Calculated properties

## Hf3TiC2N2 (P4/mmm), neutral Ti-on-Hf antisite (next to 2 C and 4 N), 32-atom cell, from the pure elements
DFT-HSE06 results
remark: doubtful: it includes the strain energy of another functional's geometry
formation energy: 0.41 eV

## WPt5 (R32), neutral Pt vacancy (next to 9 Pt and 3 W), 24-atom cell, W-rich
PET-OMat-S (machine-learned potential) results
formation energy: 1.06 eV